Computed values

Ne [P63/mmc]
functional: HSE06+D3
remark: doubtful: two programs disagree under rVV10
volume: 18.3 Å³/atom

calcium yttrium oxide (CaY2O4) [Fd-3m, #227]
functional: AM05
volume: 15.7 Å³/atom

Ba5TaSb3O15 [P3m1, #156]
functional: DFT-PBEsol
energy of formation: -2.44 eV/atom

lead hafnium sulfide (PbHfS3) [R3c, #161], -2.4% biaxial strain in the (0001) plane, other dimensions held
functional: DFT (LDA)
mean electron mass: 0.35 m_e

VO2 [Pbcn]
functional: SCAN+rVV10
net moment: 0.33 μB/atom

ilmenite-type ZnGeO3 [R-3], +0.75% shear strain between [0001] and [1-100]
functional: DFT-PBEsol
computed band gap: 2.31 eV

iron germanide (Fe5Ge2) [Ibam, #72], +1% biaxial strain in the (001) plane
functional: DFT (r2SCAN)
remark: doubtful: it relaxed to a cell whose proportions differ from the given one's by over 8%
volume: 12.9 Å³/atom

intermetallic Sc4TiCd5 [P4/mmm, #123]
functional: DFT-PBEsol
lattice constant a: 3.451 Å
lattice constant c: 17.23 Å
density: 6.392 g/cm³
mean distance to the nearest neighbour: 2.975 Å
shortest distance from Cd to its first shell of neighbours: 2.897 Å
longest distance from Cd to its first shell of neighbours: 3.514 Å

hafnium vanadium oxide (Hf3V2O10) [R-3m, #166]
functional: DFT-PBEsol
energy of formation: -2.95 eV/atom

C26H10F2N4S2 [P-1, #2]
functional: DFT (LDA)
mean electron mass: 1.59 m_e

K2ZnGeSe4 [P4/nbm]
functional: hybrid DFT (HSE06)
computed smallest direct gap: 2.458 eV

TiZn7 [R-3m], on the lattice of MnZn7
functional: DFT-PBEsol
density of states within about 0.4 eV of the Fermi level: 0.579 states/eV per atom

intermetallic TiZnPb2 [P4/mmm, #123]
functional: DFT (r2SCAN)
remark: without LO-TO splitting
top optical phonon: 164 cm-1

ordered Mg0.25Cd0.25Hg0.5Te [R3m, #160]
functional: DFT-PBEsol
bulk modulus: 40 GPa

intermetallic CoCuSn6 [R-3, #148]
functional: rev-vdW-DF2
density of states within about 0.2 eV of the Fermi level: 0.566 states/eV per atom

SrPbSCl2 [P2/m]
functional: DFT (r2SCAN)
remark: doubtful: it includes the strain energy of another functional's geometry
energy of formation: -1.86 eV/atom

Si2H2Cl4 [P2_1/c, #14], at 6 GPa
functional: DFT (LDA)
lowest optical phonon at the zone centre (negative if imaginary): 60.55 cm⁻¹

Au3I2ClBr6 [C2/m, #12]
functional: SOGGA
energy of formation: -0.12 eV/atom

tantalum zinc carbide (Ta2ZnC) [R-3m, #166]
functional: DFT-PBEsol
volume: 14.0 Å³/atom

PbSn2S3 [P-3m1], on the lattice of PbSn2Se3
functional: HSEsol
computed band gap: 0.27 eV

magnesium iridium oxide (Mg3IrO6) [R-3, #148], +2% biaxial strain in the (0001) plane, other dimensions held
functional: DFT (r2SCAN)
reflectance at 589 nm: 30.78 %
refractive index at 589 nm: 1.561
extinction coefficient at 589 nm: 1.569
refractive index at 193 nm: 2.058
extinction coefficient at 193 nm: 1.181

cesium magnesium tin telluride (Cs2MgSnTe4) [I-42m, #121]
functional: WC
hole mass (harmonic mean over directions): 0.481 m_e

ZrRuSi [Ima2]
functional: PET-MAD-S 1.6 (machine-learned potential)
energy relative to the P-62m structure: -4.50 meV/atom

Sn4SO7 [R3, #146]
functional: vdW-DF2
computed band gap: 0.00 eV